{"compound": "CH3C(C)N* on Al/Ni-terminated NiAl(110)", "method": "optB88-vdW//rev-vdW-DF2", "remark": "the same calculation in rev-vdW-DF2 missed its lab check", "energy of formation from CH4(g), NH3(g) and H2(g) [eV]": 3.83}
{"compound": "rock salt GaN with Lu on 8.33% of the cation sites", "system": "stress-free, one quasi-random Ga44Lu4N48 cell", "method": "DFT-r2SCAN", "remark": "not checked against measurements", "unit-cell dimension a [Å]": 4.274}
{"compound": "PH3 adsorbed on Si-terminated tetragonal MoSi2(112)", "method": "rev-vdW-DF2", "nearest surface Si distance from adsorbate P [Å]": 2.36, "longest P-H bond length in the adsorbate [Å]": 1.43}
{"compound": "fcc Al(111)/bcc Ta(110)/fcc Al(111) trilayer with a spacer 4 atomic planes thick", "system": "layers given from bottom to top, coincidence supercell of 6:5:6 surface cells, strain ≤ 3.1%, close-packed directions rotated by 19° then 19° from one crystal to the next, leads in twin orientation", "method": "DFT-r2SCAN", "remark": "this method missed its lab check; an idealized interface", "work of adhesion between the tantalum and the upper aluminum [J/m2]": 3.48}
{"compound": "lanthanum-doped Hf0.5Zr0.5O2, monoclinic P21/c polymorph, 6.25% cation-site substitution, 1.56% of O sites vacant as compensation", "system": "in-plane cell vectors of the polar phase's (001) plane scaled by 0% biaxial strain, own orientation of lowest energy, one special quasi-random Hf15Zr15La2O63 cell", "method": "DFT (LDA)", "remark": "not checked against measurements", "shortest lattice parameter of the pseudocubic cell [Å]": 5.022, "intermediate pseudocubic lattice constant [Å]": 5.225, "largest pseudocubic lattice parameter [Å]": 5.233}
{"compound": "perovskite SrTiO3 with 1 Ba for Sr in 4 formula units", "system": "(111) film at +2% biaxial strain, space group Pm, pseudocubic axes a ≤ b ≤ c", "method": "PBEsol on r2SCAN+rVV10 geometries", "remark": "not checked against measurements; for one orientation of the dopants", "site-averaged aa component of the Ti Born effective charge tensor [e]": 6.37, "avg. Ti Born effective charge (BEC, bb component) [e]": 6.40, "mean cc component of the Born effective charge tensor of Ti [e]": 6.40, "site-averaged aa component of the O Born effective charge tensor [e]": -3.00, "avg. O Born effective charge (BEC, bb component) [e]": -3.01, "mean cc component of the Born effective charge tensor of O [e]": -3.01}
{"compound": "reaction of adsorbed cyclo[CH(O)CH2CHCHCHCH2CH2CH] with adsorbed O to adsorbed cyclo[CH(O)CH2CHCHCHCHCH2CH] and OH on Cu(111)", "method": "r2SCAN+rVV10//rev-vdW-DF2", "remark": "the same calculation in rev-vdW-DF2 missed its lab check", "E_TS − E_IS, with the reactants adsorbed separately as the initial state [eV]": 0.63}
{"compound": "the first intermediate in the aqueous cleavage of the Si-N bond of Si(OH)3-N(SiH3)2 (a cluster model of silicon nitride) by NH2OH (by its O)", "system": "3 further explicit waters, etchant at 1 mol/L, associative path; at this point: adduct", "method": "ωB97M-V/SMD//B3LYP-D4", "Wiberg bond order (WBO) of the silicon–nitrogen bond to the leaving group": 0.70, "IAO charge on the central Si atom [e]": 1.81, "intrinsic atomic orbital (IAO) charge of the departing nitrogen [e]": -1.33}